DFT results

| Compound | Space group | System | Theory | Remark | Result |
|---|---|---|---|---|---|
| m-HfO2 | - | hafnium-site indium, charge 0, spin 1/2, about C1 symmetry, nucleus: O with 2 Hf at 2.07 to 2.11 Å, 1 O at 2.33 Å and 1 In at 2.49 Å, with the most spin | HSE06 | a lower, rearranged state exists | isotropic hyperfine parameter a for ¹⁷O -48.4 MHz; ¹⁷O anisotropic HFCC A_aniso (A∥ = A_iso + 2A_aniso) -98.7 MHz; electric quadrupole interaction constant eQV_zz/h of O-17 -11.8 MHz; EFG asymmetry parameter η 0.32; net unpaired spin inside the atomic Voronoi polyhedron 0.635 electrons; N_s↑ − N_s↓ in the atom's PAW sphere 0.011 electrons |
| Ru(0001) surface with a 1/4 ML p(2×2) oxygen adlayer in hcp hollow sites | - | N atom (bonded to 3 C, and to Ru of the surface) of intact adsorbed NMe3, adsorbate coverage of 0.99 per nm² | RPBE ΔSCF on r2SCAN+rVV10 geometries | its lab check passed, but had no case like this | N 1s BE (vs. E_F, one-point calibration to experiment) 399.81 eV |
| the second transition state in the aqueous cleavage of the Si-O bond of SiH3-OSiH3 (a cluster model of hydrogen silsesquioxane) by acid hydrolysis with H3O⁺ | - | 3 further explicit waters, etchant at 1 mol/L, associative path; at this point: H transfer | B3LYP-D4/C-PCM | - | r(Si–O_leaving) 1.848 Å; imaginary frequency magnitude 494 1/cm |
| a-SiO2 (4.1 Si-CH3/nm²) | - | C atom (in C4F5; bonded to 2 F and 2 C) of reacted hexafluorobutadiene (split into C5H3F5 (with CH3 from the slab, with no bond to the surface) and F (on Si)), adsorbate coverage of 0.69 per nm² | HSE06 ΔSCF on r2SCAN+rVV10 geometries | not checked against measurements; one small patch, and a learned potential made the glass; other products may be lower | C 1s BE shift (reference: C attached to C and 2 F in C4F6 vapor) -0.55 eV |
| single Br-for-Al substitution in the surface plane of RhAl(110) with mixed Al/Rh termination | - | optimized geometry has Br off its nominal site | BEEF-vdW on rescaled rev-vdW-DF2 geometries | the same calculation in rev-vdW-DF2 missed its lab check on pure metals | Br_Al defect formation energy with chemical potentials fixed by gas-phase HBr minus ½ H2 for Br and the elemental solid for Al 0.98 eV; solute segregation energy (zero at the corresponding site 4.3 Å deep, negative where this site is more stable) -5.10 eV |
| a regular Si-Si bond with added F near the interface of SiO2 on Si(001) (model 3) | - | 1.6 Å into the Si from interface 1 | HSE06 | one site in one model; shallow levels aren't counted; the passivant doesn't stay bonded at the defect; the defect moves or rebonds away from this site | charge state of lowest formation energy with E_F at the silicon valence band edge 1 e; defect charge state with the Fermi level at the Si conduction band edge -1 e |
| amorphous indium-gallium oxide (1:1 In:Ga) | - | In atom (with a share of the trapped electrons; neighbours O at 2.09, 2.19, 2.29 and 2.38 Å; nearest metal In at 2.87 Å; 1.55 Å from the defect) at an O vacancy (charge 0; the missing O was bonded to 2 In and 1 Ga; nearest metals In at 1.6 Å, In at 1.8 Å, Ga at 2.2 Å, Ga at 3.6 Å and Ga at 3.7 Å) | HSE06 on r2SCAN geometries | such values missed their lab check, which had only other elements; a learned potential made the glass | ¹¹⁵In quadrupole coupling C_Q (eQV_zz/h) -288 MHz; EFG asymmetry parameter η 0.42 |
| Zn/Nb co-doped zinc-blende GaN (8.33% Zn and 4.17% Nb, as fractions of cation sites) | - | fully relaxed, single Ga42Zn4Nb2N48 SQS | r2SCAN+rVV10 | - | average AIM (Bader) charge of Ga 1.65 e; average AIM (Bader) charge of Nb 2.36 e; average AIM (Bader) charge of Zn 1.10 e; average AIM (Bader) charge of N -1.63 e |
| 3C-SiC | F-43m | silicon-site tungsten, defect charge +2, concentration 1e20 cm⁻³, carrier-phonon scattering not included | r2SCAN + T-matrix and Boltzmann transport | this method missed its lab check on dopants that give free carriers; the defect's scattering is probably a little low | mode-averaged phonon-defect scattering rate at ν = 2 THz 3.4 ns⁻¹; mode-averaged phonon-defect scattering rate at ν = 3 THz 43 ns⁻¹; mode-averaged phonon-defect scattering rate at ν = 4 THz 680 ns⁻¹; mode-averaged phonon-defect scattering rate at ν = 6 THz 150 ns⁻¹; mode-averaged phonon-defect scattering rate at ν = 8 THz 96 ns⁻¹; mode-averaged phonon-defect scattering rate at ν = 12 THz 96 ns⁻¹ |
| ZnTe | F-43m | interstitial He at the intrinsic stacking fault on (111), charge 0 | HSE06 on r2SCAN geometries | not checked against measurements | segregation energy at the lowest-energy site in the fault (negative = bound) -0.098 eV |
| gas-phase dissociative electron attachment e⁻ + HfMe3 → HfMe2 + CH3⁻ | - | - | B2GP-PLYP-D3(BJ)//ωB97X-D3(BJ) | not checked against measurements; the spin-orbit correction may lower a closed shell slightly too much | E_th (thermochemical, 0 K) 3.10 eV |
| isolated neutral V–Kr atom pair | - | lowest electronic state found, unrestricted calculation | scalar-relativistic PBE0 | unlike r2SCAN's | net unpaired electron count at an internuclear distance of 0.35 Å 3; net unpaired electron count at an internuclear distance of 1.4 Å 3 |
| a-InGaZnO (In:Ga:Zn = 3:1:1) | - | O atom (bonded to 2 In and 2 Zn; 2.56 Å from the defect) at interstitial H (charge -1; as H on metal; nearest metals In at 1.9 Å, In at 1.9 Å, Ga at 2.7 Å, Zn at 3.0 Å and Zn at 3.0 Å) | LAK on r2SCAN geometries | such values missed their lab check; a learned potential made the glass; usually not the lowest form at this charge; includes a lasting rearrangement of the glass | nuclear quadrupole coupling constant C_Q of ¹⁷O -2.13 MHz |
| non-crystalline InGaZnO4 formed by cooling at 3 kelvin per picosecond | - | O atom (bonded to 1 In, 1 Ga and 2 Zn; 3.61 Å from the defect) at an O vacancy holding one H (charge +1; as H on metal; the missing O was bonded to 1 In, 1 Ga and 2 Zn; nearest metals Zn at 1.7 Å, Zn at 1.8 Å, Ga at 2.1 Å, In at 3.0 Å and Zn at 3.2 Å) | r2SCAN | such values missed their lab check; a learned potential made the glass; includes a lasting rearrangement of the glass | nuclear quadrupole coupling constant C_Q of ¹⁷O -4.12 MHz; EFG asymmetry parameter η 0.49 |
| Ta(CH3)3Cl2/SiH3Cl thermal ALD of TaSi2 (Ta(CH3)3Cl2 dosed first) on Si-terminated TaSi2(10-12) | - | doses: 10 Pa for 2 s then 100 Pa for 10 s, with 5 s purges | a mean-field microkinetic model on rev-vdW-DF2 (worse than guessing on published processes) | this model missed its lab check; the model has no sink for the precursor's carbon, so any that stays limits growth; saturation is unsure, as dense layers rebuild the surface; no growth of TaSi2, with solid SiC favoured; that may be false, as this functional puts deposition too far uphill; not yet steady | net Si loading per cycle at T = 100 °C 0.00 atoms/nm²; net Ta loading per cycle at T = 100 °C 0.00 atoms/nm²; net Si loading per cycle at T = 400 °C 0.00 atoms/nm²; net Ta loading per cycle at T = 400 °C 0.00 atoms/nm² |
| reaction MoCp(CO)2(NO)* + O* → MoCp(CO)(NO)* + CO2* on Mo(321) | - | - | harmonic transition-state theory on optB88-vdW//rev-vdW-DF2 | the same calculation in rev-vdW-DF2 missed its lab check on barriers; only an estimate, as no saddle converged; further bonds break past the saddle | log10 of the forward rate constant in s⁻¹ at 200 °C, per site at unit coverages -11.3; log10 of the forward rate constant in s⁻¹ at 300 °C, per site at unit coverages -6.6; log10 of the forward rate constant in s⁻¹ at 400 °C, per site at unit coverages -3.4; log10(k_rev/s⁻¹) at 300 °C, per site at unit coverages 2.2 |
| Br/Si(100), coverage 1.7 Br nm⁻², adsorbed on the clean p(2×2) buckled-dimer reconstruction | - | removal of one surface atom as SiBr(g), cell area 1.18 nm² | RPBE//r2SCAN+rVV10 | not checked against measurements; an upper bound | minimum removal energy over the sites sampled, any ligands coming from the surface 4.95 eV |
| polycrystalline θ-CuAl2 interconnect line with a 1 nm nonconducting liner | - | trench twice as deep as wide, 295 K, diffuse walls, no grain boundaries | r2SCAN + a Boltzmann-Landauer line model | not checked against measurements; some of the line model's inputs missed their lab checks | resistance per unit length for a 12 nm wide trench 478 Ω/μm |
| AlAs | - | aluminum-site antimony | DD-RSH-CAM | - | emission bandwidth at 300 K for electron capture by a center of charge +2 0.29 eV |
| gas-phase dissociation HfH(NMe2)⁺ → HfH + NMe2⁺ | - | - | ωB97M-V//ωB97X-D3(BJ) | not checked against measurements; a ground state's spin is unsure; the ion is taken intact, though it has a lower isomer | ΔE of dissociation at 0 K 6.49 eV |
| Ti2AlN | P63/mmc | molybdenum diffusing by the vacancy mechanism, substituting for Al, as a complex with a vacant Al site | RPBE on r2SCAN geometries | the same calculation in r2SCAN missed its lab check; diffusion in real samples may be far faster | activation energy for diffusion including the vacancy formation energy relative to bulk aluminum 3.81 eV |
| amorphous Al2O3 with 7.2 OH per nm² | - | MoCl5 adsorbed on a full inhibitor layer of pyrrole (bound by pyrrole + OH* → C4H4N* + H2O; 2.7 per nm²), 1.11 nm² cell | r2SCAN+rVV10 | one patch of a glass that a learned potential made; the slab has a lower form | shortest adsorbate–surface Cl–H distance (Cl of the adsorbate, H of the surface) 2.33 Å; shortest adsorbate–surface Cl–Al distance (Cl of the adsorbate, Al of the surface) 2.40 Å; z-position of the precursor Mo relative to the top heavy atom of the undisturbed layer 0.2 Å; total Bader charge of the adsorbed molecule -0.74 e |
| gas-phase reaction of RuCl4 with H2 giving the oxidative-addition product RuH2Cl4 | - | - | ωB97X-D3(BJ) | a ground state's spin is unsure; spin-contaminated | transition-state entropy at 298 K and 1 bar (relative to the separated reactants, singlet path) -112.0 J/(mol K); zero-point contribution to the transition-state enthalpy (relative to the separated reactants, singlet path) 14.7 kJ/mol |
| Si(OSiH3)(OH)2–CH3 + OH⁻(aq) (Si–C cleavage, low-k SiCOH cluster model) | - | associative pathway, 3 additional explicit waters, etchant concentration 1 mol/L | LC-ωPBE-D3(BJ)/SMD//B3LYP-D4 | this method missed its lab check; the change with temperature is unreliable; B3LYP-D4 and ωB97M-V disagree, so the saddle may be misplaced | log10 of the per-bond transition state theory rate in s⁻¹ at 80 °C in 1 M etchant -9.1 |
| B4C | Cm | carbon-site nitrogen, site 2a, first coordination shell 4 × B, average site–B distance 1.56 Å | HSE06 | the host's gap may be too narrow; this method missed its lab check | charge-state transition level (1+/1−) referenced to the VBM 2.63 eV; charge-state transition level (1+/1−) under the CBM 1.16 eV |
| gaseous MnF4 | - | name: manganese tetrafluoride | r2SCAN-D4//ωB97X-D3(BJ) | not checked against measurements | IE_ad 11.35 eV; E(neutral) − E(anion) with both at the neutral equilibrium geometry 3.05 eV; adiabatic electron affinity (AEA) 4.39 eV; negative-ion vertical detachment energy 5.50 eV |
| hydroxylated wurtzite ZnO(0001), with 5.6 bridging OH per nm² | - | surface Zn atom (bonded to 5 O; 1.2 Å below the adsorbate-free surface's top heavy atom; one of 2 alike) beside the adsorbed product of the step OH* + EtSH → SEt* + H2O, coverage 0.92 per nm² | r2SCAN ΔSCF on r2SCAN+rVV10 geometries | its lab check passed, but had no case like this; the slab has an unscreened polarization field; the slab's own field lowers the top's lines by roughly 0.2 eV against the substrate's; its calibration, in a metal, may not carry over; the product may have lower forms | Zn 2p3/2 BE (vs. E_vac of the adsorbate-free surface, one-point calibration to experiment) 1024.22 eV |
| erbium-doped HfO2, monoclinic P21/c polymorph, 6.25% cation-site substitution, 1.56% of O sites vacant as compensation | - | fully relaxed, single Hf30Er2O63 SQS | r2SCAN+rVV10 | - | one third of the trace of the static dielectric tensor at fixed strain 16.9; smallest principal component of the clamped static dielectric tensor 14.3; middle principal static relative permittivity at fixed strain 17.5; greatest principal value of the static relative permittivity tensor at zero strain change 19.0 |
| SiCl2I* → SiCl2* + I* step on the Si-terminated PtSi(011) slab (axes b < a < c) | - | - | RPBE//rev-vdW-DF2 | not checked against measurements | energy of reaction with all species adsorbed separately -0.25 eV |
| NEt3 adsorbed on TiN(111), with a full layer of O in the places of the next N, and H on one O in three | - | non-dissociative adsorption, θ = 1.08 nm⁻² | r2SCAN+rVV10 | an idealized termination; at best metastable, as a reacted form is lower in r2SCAN+rVV10 | net Bader charge of the adsorbate 0.03 e; ΔΦ 0.13 eV |
| Ge vacancy near the SiO2/Si0.75Ge0.25(001) interface (Si0.75Ge0.25 strained to Si) | - | 0.5 Å into the Si0.75Ge0.25 from interface 1, at a site bonded to 1 Ge + 3 Si, Fermi level at the VBM of Si0.75Ge0.25, against Ge | r2SCAN | one site in one model; includes a wider rearrangement of the stack; a lower state of another sort isn't counted; not checked against measurements | formation energy for a defect charge of -2 3.16 eV |
| HfZrO4 | Pc | defect pair of oxygen-site fluorine and the hydrogen interstitial, polar orthorhombic phase, Hf and Zr in alternate (001) planes, charge 0, on the O site with 2 Zr at 2.04 to 2.16 Å and 1 Hf at 2.13 Å, atom: F with 2 Hf at 2.13 to 2.75 Å, 2 Zr at 2.15 to 2.52 Å and 6 O at 2.47 to 2.71 Å, part of the defect | r2SCAN ΔSCF | such values missed their lab check, which had only other elements | F 1s core-level binding energy shift relative to substitutional F on the O site in charge state +1 -0.60 eV; initial-state contribution to the F 1s core-level shift relative to substitutional F on the O site in charge state +1 -0.48 eV; final-state relaxation contribution to the F 1s BE shift (reference: F on the O sublattice at charge +1) -0.12 eV |